First-principles data

Compound	Symmetry	System	Method	Remark	Result	observed
scandium selenide Sc₅Se₄	I4/m	substitutional P impurity at the Se site (PSe), 1 in 12	PET-OMAD-S (machine-learned potential)	-	substitution energy E_sub 0.28 eV	-
titanium tantalum niobium carbide Ti₂TaNbC₄	P4mm	(110) surface, 4.4 Å film	r2SCAN	-	D(E) averaged from about 0.2 eV below to about 0.2 eV above E_F 0.357 states/eV per atom	-
Sc2Se	Pnma	-	PBEsol	-	E_form -1.12 eV atom⁻¹	-
strontium nickel germanide SrNiGe₂	Cmmm	(100) surface, 10.3 Å film	WC	-	WF 3.29 eV	-
Mg3CuAl3Ge2	P-62m	(10-10) surface, 5.8 Å film	PBEsol	-	WF 4.20 eV	-
Al₂GaInP₂SbAs	Cm	-	r2SCAN+rVV10	-	mixing energy relative to InGaAl₂P₂Sb₂ and InGaAl₂P₂As₂ in the Cm structure 19.85 meV/atom	-
niobium tungsten carbide Nb₅WC₃	P3m1	substitutional Zr impurity at the W site (ZrW), 1 in 4	PET-OMat-S (machine-learned potential)	-	substitution energy E_sub -0.91 eV	-
kesterite ZnCu₂GeS₄	I4̄	substitutional Nb impurity at the Ge site (NbGe), 1 in 4	HSE06	doubtful	calculated largest eigenvalue gap in the neighborhood of the Fermi level 0.821 eV	undoped ZnCu2GeS4 (kesterite, I-4): optical gap 1.85 eV (powder, 298 K, direct-transition Tauc plot, synthesized with 5% sulfur excess, diffuse reflectance)
Bi₃SbSTe₅	Cm	neutral Bi on the Te site (BiTe) (site 2 of 5), 30-atom cell, from the pure elements	SCAN+rVV10	doubtful: it includes the strain energy of another functional's geometry	defect formation enthalpy ΔH_f 1.18 eV	-
Bi2Se2ClI	P3m1	Ge substituting for Bi (6-fold site), 1 in 8	rVV10	doubtful: the moment doesn't fit the electron count, so bands are partly filled on this k-mesh	net spin magnetisation per cell 0.896 Bohr magnetons; largest on-site spin moment 0.142 Bohr magnetons	-
hafnium niobium tungsten carbide Hf₂NbWC₃	P1̄	-	r2SCAN	-	mean separation ⟨d⟩ between niobium and its 4 closest neighbors 2.177 angstrom	-
NbHf₂Se₂Te₄	P3m1	-	mBEEF	-	D(E) averaged from about 0.4 eV below to about 0.4 eV above E_F 0.343 states/eV per atom	-